Task: estimate the r2SCAN result for Fe₄Pt₅Cu [P4/mmm].
Answer: reflectance at 450 nm 60 %, reflectance at 550 nm 61 %, reflectance at 633 nm 59 % and reflectance at 650 nm 59 %

Q: What does r2SCAN give for La2YAg3 [P4/mmm]?
A: The wavelength at the reflectance minimum is 550 nm and the R at the reflectance dip is 41 %.

Task: estimate the r2SCAN result for YMg16Al12 [R3m].
Answer: V/N 19.9 Å³/atom

Q: What does r2SCAN+U give for BaCoWO₆ [C2]?
A: The highest spin moment in any atom-centred sphere is 1.00 μB.

Task: estimate the r2SCAN+rVV10 result for NbNi₂TeSe [Pnma].
Answer: Ni 3d PDOS at E_F (states/eV/Ni atom) 0.70, Nb 4d PDOS at E_F (states/eV/Nb atom) 0.79, Te 5s PDOS at E_F (states/eV/Te atom) 0.010, Te 5p PDOS at E_F (states/eV/Te atom) 0.33 and Se 4p PDOS at E_F (states/eV/Se atom) 0.24

Task: estimate the r2SCAN result for quartz-type GaAsO₄.
Answer: CBM effective mass 0.44 mₑ

Q: What does r2SCAN give for ordered PdSn₀.₇₅Si₀.₂₅ [Pm]?
A: The CIELAB lightness L* is 81, the a* value is 0.00, the CIELAB b* is 1 and the chroma C* is 1.

Task: estimate the r2SCAN+rVV10 result for FeV₂Se₅ [Cmcm].
Answer: Fe–Se nearest-neighbor distance 2.32 Å and V–Se nearest-neighbor distance 2.50 Å